DFT results

1. TiTe2 (space group Pbcn): r2SCAN+SOC (remark: doubtful: it includes the strain energy of another functional's geometry) formation energy -0.7 eV/atom [lab value: TiTe2 (P-3m1): formation enthalpy -50.9 kcal/mol]
2. Mo2IrAl9 (space group P312): PBEsol density of states within about 0.4 eV of the Fermi level 0.334 states/eV per atom, shear modulus (Hill average) 83.10 GPa, Young's modulus (Hill average) 209.4 GPa, elastic constant C11 240.7 GPa, elastic constant C12 102.3 GPa, elastic constant C13 86.78 GPa
3. Pb4GeSe3Te2 (space group R3m): HSE06 formation energy -0.4 eV/atom
4. PdAl (space group Pmmn): PBEsol density of states within about 0.2 eV of the Fermi level 0.476 states/eV per atom, mean Fermi velocity 6.421 10⁵ m/s
5. ScIr2Al3 (space group P6/mmm), with the lattice vectors of YIr2Al3: LDA density of states within about 0.2 eV of the Fermi level 0.583 states/eV per atom
6. Ga2AlPAs2 (space group P3m1), -0.75% biaxial strain in the (0001) plane: PBEsol (remark: without LO-TO splitting) highest zone-center phonon 419 cm-1
7. SrAgZn2In (space group Imm2): MACE-MPA-0 (machine-learned potential) lowest optical phonon at the zone centre (negative if imaginary) 62.76 cm⁻¹
8. Cd2BeSeTe2 (space group P3m1): PBEsol electron effective mass 0.09 m_e
9. BaLa2Zn3 (space group P4/mmm): r²SCAN density 5.920 g/cm³, mean distance to the nearest neighbour 3.277 Å, lattice constant a 3.846 Å, lattice constant c 11.59 Å, mean distance from the Ba site to its 8 nearest neighbours 3.545 Å
10. K2Bi2O5 (space group P1): PBEsol lattice constant c 6.332 Å, mean distance from K to its 6 nearest neighbours 2.852 Å
11. AgGaSTe (space group Cc): r²SCAN (remark: doubtful) mean electronic relative permittivity 8.086, long-wavelength refractive index (mean over directions) 2.844
12. CaFePtSi2 (space group I-4m2): r²SCAN volume 16 Å³/atom
13. KNaZnTe2 (space group I-4m2): vdW-DF3-opt1 hole mass (harmonic mean over directions) 0.523 m_e, shear modulus (Hill average) 8.25 GPa, Young's modulus (Hill average) 22.04 GPa, elastic constant C11 44.49 GPa, elastic constant C12 13.39 GPa
14. CuGeSbTe (space group R3m): TASK density of states within about 0.2 eV of the Fermi level 0.132 states/eV per atom
15. Sr4PbTe5 (space group I4/m): PBEsol hole mass (harmonic mean over directions) 0.884 m_e, shear modulus (Hill average) 21.44 GPa, Young's modulus (Hill average) 53.98 GPa, elastic constant C11 81.71 GPa, elastic constant C12 19.65 GPa
16. IrPd3 (space group I4/mmm): SOGGA volume 14 Å³/atom
17. CaNi2Al (space group R-3m): r²SCAN resistivity times mean free path, ρλ (in the basal plane) 7.755 10⁻¹⁶ Ω m², resistivity times mean free path, ρλ (along c) 35.12 10⁻¹⁶ Ω m²
18. CsRbSe2 (space group Pmc21): PET-OMAD-S+D3(BJ) (machine-learned potential) lowest optical phonon at the zone centre (negative if imaginary) 40.97 cm⁻¹
19. Mn2Al2Ge (space group P-3m1): LDA density of states within about 0.2 eV of the Fermi level 0.726 states/eV per atom, spin polarisation near the Fermi level -1.82 %, largest spin moment on one atom 1.842 μB
20. Cd3HgS2Te2 (space group R3m): Stillinger-Weber (force field) shear modulus (Hill average) 23.22 GPa, Young's modulus (Hill average) 60.04 GPa, elastic constant C11 76.45 GPa, elastic constant C12 30.56 GPa, elastic constant C13 32.47 GPa, elastic constant C33 93.05 GPa
21. RbLiGeF6 (space group P312): r2SCAN+D3(BJ) mean electronic relative permittivity 1.866, long-wavelength refractive index (mean over directions) 1.366, birefringence (extraordinary less ordinary index) -0.004
22. LiNi2Si (space group Fm-3m): r2SCAN-L density of states within about 0.2 eV of the Fermi level 0.597 states/eV per atom, mean Fermi velocity 4.942 10⁵ m/s
23. Pd3CoAg2 (space group P4/mmm): EAM (force field) highest zone-centre vibration of the computed cell 245.3 cm⁻¹
24. ScCoH6 (space group R-3m): SevenNet-l3i5 (machine-learned potential) bulk modulus 121 GPa